According to DFT (PBEsol), fcc Cu Σ5(310)[001] STGB (Ti on a host site at the boundary) (one Ti atom per 0.20 nm² of boundary, pulled along its normal at 0 K with the lateral lattice held, 40-site bicrystal 3.6 Å across at its narrowest with boundaries 12 Å apart, strain counted from the clean bicrystal's length, tension positive) has a normal stress (at 0% strain) of -1.1 GPa, a normal stress (at 3% strain) of 4.5 GPa, a normal stress (at 6% strain) of 9.5 GPa, a normal stress (at 9% strain) of 13.7 GPa, a normal stress (at 12% strain) of 16.9 GPa and a normal stress (at 15% strain) of 19.4 GPa.